DFT results

r²SCAN+U predicts that LaCrAs2O8 (P-3m1) has a Cr quadrupolar coupling constant C_Q (absolute value) of 3.60 MHz, a highest pure quadrupole resonance frequency of chromium of 1.80 MHz, a V_zz at the As nucleus of -5.00 ×10²¹ V/m², an EFG asymmetry (As) of 0.00, an As quadrupolar coupling constant C_Q (absolute value) of 37.6 MHz and a highest pure quadrupole resonance frequency of arsenic of 18.8 MHz.